Computed values

H-covered Si(001)-2×1 with rebonded SB steps, reaction Si3H8(g) + H* → SiH3* + Si2H6(g) (exchange with a surface group; the molecule's Si atom gives one of its own H atoms to the leaving group, and takes the surface's) at a surface Si atom that is rebonded to a step, 4.73 nm² cell | transition-state theory on ωB97M-V//r2SCAN+rVV10 (remark: not checked against measurements; a lower path may exist) | log10 k (s⁻¹) for barrier crossing from the adsorbed state, 800 °C: 3.7 | log10 k (s⁻¹) for barrier crossing from the adsorbed state, 1000 °C: 5.1
amorphous SiO2 surface bearing 4.1 OH groups per nm², reaction O-H* + SiPh(OMe)3 → O-SiPh(OMe)2* + MeOH (first ligand exchange), lateral cell area of 1.45 nm² | transition-state theory on r2SCAN+rVV10 (remark: this method missed its lab check on barriers; one patch of a glass that a learned potential made) | log10 k (s⁻¹) for barrier crossing from the adsorbed state, 100 °C: -4.1 | log10 k (s⁻¹) for barrier crossing from the adsorbed state, 200 °C: -0.6 | log10 k (s⁻¹) for barrier crossing from the adsorbed state, 300 °C: 1.7 | log10 k (s⁻¹) for barrier crossing from the adsorbed state, 400 °C: 3.3
hydroxylated hexagonal La2O3(0001), with 10.0 OH per nm², reaction O-H* + O-Hf(NMe2)3* → (O)2Hf(NMe2)2* + HNMe2 (later ligand exchange; following O-H* + Hf(NMe2)4 → O-Hf(NMe2)3* + HNMe2; the grafted Hf is bonded to one O and two OH of the surface), 1.20 nm² cell | transition-state theory on RPBE//r2SCAN+rVV10 (remark: r2SCAN+rVV10 missed its lab check on barriers) | base-10 logarithm of the barrier-crossing rate constant in s⁻¹ at 100 °C: 11.5 | base-10 logarithm of the barrier-crossing rate constant in s⁻¹ at 200 °C: 11.8 | base-10 logarithm of the barrier-crossing rate constant in s⁻¹ at 300 °C: 11.9 | base-10 logarithm of the barrier-crossing rate constant in s⁻¹ at 400 °C: 12.0
H-terminated Si(110), reaction H* + H* → H2(g) (recombinative desorption) at two top atoms that surface each other across a trough (Si-H and Ge-H), lateral cell area of 1.25 nm² | transition-state theory on r2SCAN+rVV10 (remark: this method missed its lab check on barriers) | base-10 logarithm of the barrier-crossing rate constant in s⁻¹ at 400 °C: -1.1 | base-10 logarithm of the barrier-crossing rate constant in s⁻¹ at 600 °C: 2.6 | base-10 logarithm of the barrier-crossing rate constant in s⁻¹ at 800 °C: 4.9 | base-10 logarithm of the barrier-crossing rate constant in s⁻¹ at 1000 °C: 6.4
otherwise H-covered Si(001)-2×1, with one C atom in the nearest like top site that isn't bonded to the site, reaction SiH2Cl2(g) → SiH2Cl* + Cl* (dissociative adsorption) at the two atoms of one dimer (bare Si and bare Si), 2.36 nm² cell | transition-state theory on HSE06-D3(BJ)//r2SCAN+rVV10 with a CCSD(T) cluster correction (remark: r2SCAN+rVV10 missed its lab check on barriers) | log10 k (s⁻¹) for barrier crossing from the adsorbed state, 800 °C: 10.4 | log10 k (s⁻¹) for barrier crossing from the adsorbed state, 1000 °C: 10.6
otherwise clean silicon(001)-2×1 with one arsenic atom bonded to the first atom as its dimer partner, reaction H* + H* → H2(g) (recombinative desorption) at neighbouring atoms of two dimers in one row (Si-H and Si-H), lateral cell area of 2.36 nm² | transition-state theory on rev-vdW-DF2//r2SCAN+rVV10 (remark: r2SCAN+rVV10 missed its lab check on barriers; a bare dimer is flat rather than buckled in some state) | base-10 logarithm of the barrier-crossing rate constant in s⁻¹ at 400 °C: -0.5 | base-10 logarithm of the barrier-crossing rate constant in s⁻¹ at 600 °C: 2.9 | base-10 logarithm of the barrier-crossing rate constant in s⁻¹ at 800 °C: 5.1 | base-10 logarithm of the barrier-crossing rate constant in s⁻¹ at 1000 °C: 6.5
unmodified (10-10) surface of B4-type (wurtzite) ZnO, ligand transfer O* + SF4 → O-SF3* + F*, which hands F to a top Zn atom (originally bonded to 3 O), A = 1.34 nm² per surface cell | transition-state theory on r2SCAN+rVV10 (remark: not checked against measurements) | log10 k (k in s⁻¹) at 150 °C, starting from the adsorbed state: 11.7 | log10 k (k in s⁻¹) at 250 °C, starting from the adsorbed state: 11.9 | log10 k (k in s⁻¹) at 350 °C, starting from the adsorbed state: 12.0
AlN(10-10), with one NH2 on each top Al and one H on each top N, reaction N-AlCl2* + N2H4 → N-AlCl(NHNH2)* + HCl (co-reactant's ligand exchange; following N-H* + AlCl3 → N-AlCl2* + HCl; the grafted Al is bonded to one N and two NH2 of the surface), 0.93 nm² cell | transition-state theory on HSE06-D3(BJ)//r2SCAN+rVV10 (remark: r2SCAN+rVV10 missed its lab check on barriers; a higher saddle may lie on the way; the products lie above the transition state) | log10 k (s⁻¹) for barrier crossing from the adsorbed state, 300 °C: 3.1 | log10 k (s⁻¹) for barrier crossing from the adsorbed state, 400 °C: 4.3
otherwise clean Ge(001)-2×1 with an in-plane strain of +1.5%, reaction Cl* + H* → HCl(g) (recombinative desorption) at neighbouring atoms of two dimers in one row (Ge-Cl and Ge-H), lateral cell area of 2.64 nm² | transition-state theory on rev-vdW-DF2//r2SCAN+rVV10 (remark: r2SCAN+rVV10 missed its lab check on barriers; the products lie above the transition state) | base-10 logarithm of the barrier-crossing rate constant in s⁻¹ at 300 °C: 2.8 | base-10 logarithm of the barrier-crossing rate constant in s⁻¹ at 400 °C: 4.3 | base-10 logarithm of the barrier-crossing rate constant in s⁻¹ at 500 °C: 5.4
β-Si3N4(0001) (NH2: 6.0 nm⁻², NH: 6.0 nm⁻²), etch step (*N)2(*NH)Si(SH) + HF(g) + H2O(g) → (*N)2(*NH)SiF + H2O(g) + H2S(g) (HF replacing SH, with H2O as the proton's relay), 1.50 nm² slab model | transition-state theory on HSE06-D3(BJ)//r2SCAN+rVV10 with a CCSD(T) cluster correction (remark: r2SCAN+rVV10 missed its lab check on barriers; a barrierless path may exist; a higher saddle may lie on the way; a lower adsorbed state, with the proton already passed, may exist) | log₁₀ of the surface reaction rate constant k (s⁻¹) from the adsorbed state at 25 °C: -17.8 | log₁₀ of the surface reaction rate constant k (s⁻¹) from the adsorbed state at 250 °C: -4.8 | log₁₀ of the surface reaction rate constant k (s⁻¹) from the adsorbed state at 600 °C: 2.1
RuAl(110) surface carrying 4.0 Cl atoms per nm² on its terrace, etch step *AlCl2 + *Cl → AlCl3(g) (the Al is an adatom, and takes Cl from the terrace), A = 1.00 nm² per surface cell | transition-state theory on r2SCAN+rVV10 (remark: not checked against measurements; its electronic state is in doubt; r2SCAN+rVV10's magnetism here may be an artefact; the products lie above the transition state) | log10 of the first-order rate constant k (s⁻¹) for crossing the barrier at 25 °C: 7.9 | log10 of the first-order rate constant k (s⁻¹) for crossing the barrier at 250 °C: 10.0 | log10 of the first-order rate constant k (s⁻¹) for crossing the barrier at 600 °C: 11.1
H-covered GaN(0001)-2×2 with N adatoms, reaction CH3(g) + H* → CH4(g) (abstraction by a radical) at a surface N adatom, 1.05 nm² cell | transition-state theory on rev-vdW-DF2//r2SCAN+rVV10 (remark: r2SCAN+rVV10 missed its lab check on barriers; a higher saddle may lie on the way; an electron probably moves on adsorption; the barrier may be largely the molecule's release from another site; the surface has already gained unpaired spins) | log10 k (s⁻¹) for barrier crossing from the adsorbed state, 700 °C: 8.6 | log10 k (s⁻¹) for barrier crossing from the adsorbed state, 900 °C: 9.5 | log10 k (s⁻¹) for barrier crossing from the adsorbed state, 1100 °C: 10.1
hydroxylated alpha-Al2O3 (0001) surface with 15.3 bridging OH groups per square nanometre, reaction O-H* + O-MoCl4* → (O)2MoCl3* + HCl (later ligand exchange; following O-H* + MoCl5 → O-MoCl4* + HCl; the grafted Mo is bonded to one O of the surface), lateral cell area of 1.37 nm² | transition-state theory on RPBE//r2SCAN+rVV10 (remark: r2SCAN+rVV10 missed its lab check on barriers) | base-10 logarithm of the barrier-crossing rate constant in s⁻¹ at 100 °C: -4.6 | base-10 logarithm of the barrier-crossing rate constant in s⁻¹ at 200 °C: -1.1 | base-10 logarithm of the barrier-crossing rate constant in s⁻¹ at 300 °C: 1.1 | base-10 logarithm of the barrier-crossing rate constant in s⁻¹ at 400 °C: 2.7
Ru(0001) + 1.0 Br nm⁻² (terrace), etch step *RuBr + *Br → RuBr2(g) (the Ru is an adatom, and takes Br from the terrace), A = 1.01 nm² per surface cell | transition-state theory on r2SCAN+rVV10 (remark: not checked against measurements; a higher saddle may lie on the way; the products lie above the transition state) | log10 of the first-order rate constant k (s⁻¹) for crossing the barrier at 25 °C: 8.5 | log10 of the first-order rate constant k (s⁻¹) for crossing the barrier at 250 °C: 10.1 | log10 of the first-order rate constant k (s⁻¹) for crossing the barrier at 600 °C: 10.9
clean molybdenum (110) surface, reaction NH3 → NH2* + H* (dissociative adsorption), lateral cell area of 1.12 nm² | transition-state theory on r2SCAN+rVV10 (remark: this method missed its lab check on barriers) | log10 k (s⁻¹) for barrier crossing from the adsorbed state, 100 °C: 4.0 | log10 k (s⁻¹) for barrier crossing from the adsorbed state, 200 °C: 5.7 | log10 k (s⁻¹) for barrier crossing from the adsorbed state, 300 °C: 6.8 | log10 k (s⁻¹) for barrier crossing from the adsorbed state, 400 °C: 7.6
adsorbate-free amorphous HfO2, etch step Cl2(g) → Cl (on 1 Hf and 1 O) + Cl (on 1 Hf) (Cl2 breaking its Cl-Cl bond), A = 1.19 nm² per surface cell | transition-state theory on RPBE//r2SCAN+rVV10 (remark: not checked against measurements; one patch of a glass that a learned potential made) | log10 k (k in s⁻¹) at 25 °C, starting from the adsorbed state: 8.3